Calculated properties

According to DFT (r2SCAN), MgTaAu2 (I4/mmm) has a mean density of states in a window of roughly ±0.2 eV centred on E_F of 0.491 states/eV per atom, an average Fermi velocity of 5.096 10⁵ m/s, a direction-averaged Drude plasma frequency of 4.832 eV, an in-plane Drude plasma frequency of 4.830 eV, a Drude plasma frequency for light polarized along c of 4.839 eV and an orientationally averaged ρλ figure of merit of 12.25 10⁻¹⁶ Ω m². According to PBEsol+SOC, ScNbRu4 (F-43m) has a mean density of states in a window of roughly ±0.2 eV centred on E_F of 1.099 states/eV per atom. At the DFT (r2SCAN) level, IrNi (P4/mmm) shows a mean density of states in a window of roughly ±0.2 eV centred on E_F of 1.022 states/eV per atom and an average Fermi velocity of 4.336 10⁵ m/s. According to DFT (r2SCAN), VMo5 (Cmmm) has a mean density of states in a window of roughly ±0.2 eV centred on E_F of 0.501 states/eV per atom.